First-principles data

Crystal & Space group & Functional & Result \\
\hline
KGdSe₂O₈ & P3̄m1 & r²SCAN + SOC & orbital magnetic moment of gadolinium with spins along c 0.016 μ_B; Gd orbital moment for magnetization along the a axis 0.016 μ_B \\
Ni₉Cr₂Ge & P4/mmm & r²SCAN + SOC & orbital magnetic moment of chromium with spins along c 0.007 μ_B; Cr orbital moment for magnetization along the a axis 0.006 μ_B \\
AlCuCoHf & F4̄3m & r²SCAN + SOC & Hf orbital moment for magnetization along [1 1̄ 1] 0.006 μ_B; Hf orbital moment for magnetization along [110] 0.004 μ_B \\
PdNi₂ & Pnma & r²SCAN + SOC & orbital magnetic moment of palladium with spins along c 0.024 μ_B; m_orb(Pd) for M ∥ b 0.026 μ_B \\